Simulation summary

[r²SCAN on HSE06 geometries] sapphire (aluminum(III) oxide), N_{O}–Zn_{Al} pair, charge -1, spin 1/2, about C1 symmetry, nucleus: O with 3 Al at 1.81 to 1.91 Å and 1 Zn at 2.19 Å, 2.67 Å from the atom with the most spin (remark: in a test radical the isotropic part was over 25% off the all-electron value): ¹⁷O isotropic hyperfine coupling constant = -11.5 MHz, A_dip(¹⁷O) (A∥ = A_iso + 2A_dip) = -4.46 MHz
[rev-vdW-DF2] Mn_3 on hydroxylated monoclinic HfO₂(1̄11) (2.3 terminal, 2.3 bridging OH per nm²), without surface reaction (remark: the same calculation in r2SCAN+rVV10 missed its lab check): energy of the heaped or upright form relative to the flat-lying form = 0.65 eV
[LAK ΔSCF on r²SCAN geometries] non-crystalline In-Zn oxide of metal composition In:Zn = 2:1, O atom (neighbours In at 2.02 Å (which has 5 O), In at 2.11 Å (6 O), In at 2.12 Å (6 O); 2.58 Å from the defect) at interstitial H (charge -1; as H on metal; nearest metals In at 1.8 Å, In at 2.1 Å, In at 2.4 Å, Zn at 3.0 Å and Zn at 3.1 Å) (remark: not checked against measurements; a learned potential made the glass; usually not the lowest form at this charge; without the cell's charged background, about 0.2 eV higher per unit of positive charge): XPS chemical shift ΔE_b of the O 1s level relative to its mean in the defect-free film = -1.11 eV
[r2SCAN meta-GGA] regular Si-Si bond with an added Cl atom near the nitrided SiO₂/Si(001) interface, 1.2 Å from interface 1 on the Si side (remark: one site in one model; a metastable level in HSE06; the defect moves or rebonds away from this site; the same calculation in HSE06 missed its lab check): thermodynamic transition level ε(+1/0) relative to the Si valence band maximum = 0.45 eV, thermodynamic transition level ε(0/-1) relative to the Si valence band maximum = 0.01 eV
[r²SCAN+rVV10] β-Si₃N₄(101̄0) surface terminated with 4.5 NH₂ and 4.5 NH per nm², band of the rock of CH3 bonded to N (the 2nd highest in wavenumber of 3 such; 3 modes per cell) at the reacting site after the step N-H* + Hf(NMe2)4 → N-Hf(NMe2)3* + HNMe2, 1.3 nm² supercell (remark: not checked against measurements; the product may have lower forms): I_IR per cell (E ⊥ surface) = 5.6 km/mol
[GGA-PBEsol] rhombohedral gallium sesquioxide (space group R3̄c), corundum structure, uniaxial tension along [0001], all other stress components relaxed (remark: past the first instability in r2SCAN): true axial stress σ_t under 12.5% tensile strain = 33.8 GPa, true axial stress σ_t under 15% tensile strain = 39.5 GPa, true axial stress σ_t under 17.5% tensile strain = 44.2 GPa, true axial stress σ_t under 20% tensile strain = 46.6 GPa, true axial stress σ_t under 20.7% tensile strain = 46.5 GPa, true axial stress σ_t under 21.2% tensile strain = 46.5 GPa
[RPBE on rescaled r²SCAN geometries] tetragonal Al₃Os₂ (space group I4/mmm), freestanding 1.76 nm thick membrane with (110) surface orientation, made, number of atomic layers N = 8: Fermi-level DOS per atom = 0.702 states/(eV atom)
[ωB97M-V/C-PCM//B3LYP-D4] cleavage of the Si–O bond by aqueous F⁻ in the Si(OSiH₃)₂F-OSiH₃ cluster model of SiO₂, plus 3 explicit H2O, etchant conc. 1 M, proceeding associatively (remark: this method missed its lab check; rough, as its top isn't a saddle): log10 of the per-bond transition state theory rate in s⁻¹ at 25 °C in 1 M etchant = -0.3